Calculations on B on the N site in zinc-blende boron nitride (charge +3, spin 1/2, about C1 symmetry, nucleus: B with 3 N at 1.52 to 1.57 Å and 1 B at 1.74 Å, 1.74 Å from the atom with the most spin) with r2SCAN on HSE06 geometries (remark: this charge is never the stable one) yield a ¹¹B nuclear quadrupole coupling eQV_zz/h of 0.91 MHz and a spin density integrated over the atom's Voronoi cell of 0.181 electrons.
Calculations on Al on Si's site next to B on C's site in 4H-SiC [P63mc] (in its lowest form at each charge) with DD-r2SCAN (remark: not checked against measurements) yield an algebraically smallest eigenvalue of Pij, the elastic dipole tensor, in the 0 charge state (positive if the crystal expands) of 2.7 eV, a second-largest principal component of the elastic dipole tensor for charge state 0 (positive if the defect expands the lattice) of 16.3 eV and a P1 in the 0 charge state (elastic dipole principal values ordered P1 ≥ P2 ≥ P3, positive for dilatation of the crystal) of 17.2 eV.
Calculations on the reaction O-H* + ZnEt2 → O-ZnEt* + C2H6 (first ligand exchange) on hydroxylated β-Ga2O3(010), with 5.8 terminal OH and 5.8 bridging OH per nm² (1.37 nm² cell) with RPBE//r2SCAN+rVV10 (remark: r2SCAN+rVV10 missed its lab check on barriers) yield an Ea (from the adsorbed state) of 0.39 eV, a relative energy of the TS (separated reactants = 0) of 0.86 eV, a reverse activation barrier Ea,r with respect to the adsorbed products of 1.95 eV and an overall activation energy (maximum energy increase from any state to any later state, including desorption) of 0.86 eV.
Calculations on gaseous SiBr2I2 (name: dibromodiiodosilane) with binary-encounter-Bethe (BEB) theory on G0W0 levels//ωB97X-D3(BJ) (remark: not checked against measurements) yield an electron kinetic energy at the ionisation cross-section peak (E_peak) of 56 eV.
With HSE06 ΔSCF on r2SCAN+rVV10 geometries, we obtain for a C atom (bonded to 3 H and C; one of 4 alike) of intact adsorbed Zr(NEtMe)4 on dried amorphous SiO2, with strained, exposed Si and 1.4 free OH per nm² (coverage 0.69 per nm²) (remark: not checked against measurements; one small patch, and a learned potential made the glass; the surface is metastable, as it has a lower form; at best metastable, as a reacted form is lower) a C 1s BE shift relative to C bonded to 3 H and C in isolated gas-phase TEMAZ of 0.09 eV.
Calculations on Ta(OH)3Cl2 + H2O → Ta(OH)4Cl + HCl (gas-phase protonolysis) with r2SCAN-D4//ωB97X-D3(BJ) (remark: the same calculation in ωB97M-V missed its lab check on transition metals' reaction enthalpies) yield a 298 K reaction enthalpy of 8.7 kJ mol⁻¹.
With r2SCAN ΔSCF on r2SCAN+rVV10 geometries, we obtain for a C atom (bonded to H and 2 C, and to Ge of the surface) of intact adsorbed RuCp2 on clean Ge(100)-p(2×2) with buckled dimers (θ = 0.78 nm⁻²) (remark: its lab check passed, but had no case like this; partly dissociated, with a bond stretched by over 18%) a BE(C 1s) relative to E_vac of the surface prior to adsorption (single-line experimental calibration) of 288.97 eV.
With rev-vdW-DF2, we obtain for elimination of one (CH3)3CN ligand from surface-bound Mo((CH3)3CN)2(N(CH3)2)2, leaving Mo((CH3)3CN)(N(CH3)2)2* and (CH3)3CN* on Mo(110) with a 24.0 B/nm² precoverage (in-plane cell area 1.75 nm²) (remark: the saddle has no imaginary mode on a rigid slab; the surface itself rearranges; the search may have missed a lower arrangement of the layer; DFT didn't follow the whole path) a zero-point energy correction to the forward activation energy of -0.07 eV.